Simulation summary

| crystal | system | method | remark | initial-state Ta 4f7/2 chemical shift referenced to Ta bonded to 5 Cl atoms in the free TaCl5 molecule [eV] |
|---|---|---|---|---|
| OH-terminated amorphous InGaZnO4 (6.9 OH nm⁻²) | Ta atom (in Cl3HOTa; bonded to O and 3 Cl, and to 2 O of the surface) of the adsorbed product of the step O-TaCl4* + H2O → O-TaCl3(OH)* + HCl (earlier: TaCl5 binds at O-H and loses Cl as HCl), surface coverage 0.86 nm⁻² | r2SCAN ΔSCF on r2SCAN+rVV10 geometries | not checked against measurements; one small patch, and a learned potential made the glass; the surface is metastable, as it has a lower form; the product may have lower forms; less sure for a transition metal in a compound | -1.23 |
| pristine p(2×2)-reconstructed Si(100) with buckled dimers | Ta atom (in Cl4Ta; bonded to 4 Cl, and to Si of the surface) of reacted TaCl5 (split into Cl4Ta (on Si) and Cl (on Si)), surface coverage 0.85 nm⁻² | r2SCAN ΔSCF on r2SCAN+rVV10 geometries | not checked against measurements; other products may be lower; less sure for a transition metal in a compound | -0.80 |